1. FePtPdNi(100) (I-4m2), 7.6 Å film: r2SCAN (remark: doubtful: it includes the strain energy of another functional's geometry) surface energy per unit area 2.09 J m⁻²
2. RuIr4(110) (I4/m), 17.1 Å film: PBEsol surface energy per unit area 3.67 J m⁻²
3. Pt2CuIn4(10-11) (R-3m), 11.0 Å film: r2SCAN+SOC (remark: doubtful: it includes the strain energy of another functional's geometry) surface energy per unit area 0.82 J m⁻²
4. Ti5Sb3(101) (I4/mcm), 12.0 Å film: HSE06 (remark: doubtful: it includes the strain energy of another functional's geometry) surface energy per unit area 0.96 J m⁻²
5. MgCdS2(11-20) (R3m), 8.1 Å film: PBEsol surface energy per unit area 0.52 J m⁻²
6. MgScNi(101) (P4/mmm), 9.1 Å film: r2SCAN surface energy per unit area 1.51 J m⁻²
7. MgZr2Sn(100) (I4/mmm), 6.5 Å film: MACE-MPA-0 (machine-learned potential) surface energy per unit area 1.27 J m⁻²
8. CrN2(11-20) (P-6m2), 8.0 Å film: MACE-MPA-0+D3(BJ) (machine-learned potential) surface energy per unit area 2.78 J m⁻²
9. PtPd3(11-20) (P-6m2), 6.8 Å film: SevenNet-0 (machine-learned potential) surface energy per unit area 1.56 J m⁻²
10. Ti2Rh6B (Fm-3m), (111) surface, 18.0 Å film: PBEsol surface energy per unit area 2.59 J m⁻²
11. MgPd2(001) (Pnma), 4.1 Å film: EAM (force field) surface energy per unit area 0.93 J m⁻²
12. Mg2Y3In(110) (P4/mmm), 8.0 Å film: PET-OMAD-S (machine-learned potential) surface energy per unit area 0.93 J m⁻²